| compound | system | functional | remark | q_Bader(attacked Ge) [e] | Bader charge of the leaving selenium [e] | Bader charge of the molecule-derived O [e] | Bader effective charge of the H atom that undergoes transfer [e] |
|---|---|---|---|---|---|---|---|
| GeSe glass | reaction Ge-Se + H2O → Ge-OH + H-Se of one molecule with one Ge-Se bond, transition state for one 2.52 Å Ge–Se bond chosen for a low TS energy, attacked Ge bonded to 3 Se, leaving Se bonded to 2 Ge with a bond angle of 89° | r2SCAN+rVV10 | a learned potential made the glass; the attacked bond doesn't fully break; a higher saddle may lie on the way | 0.96 | -0.37 | -1.26 | 0.20 |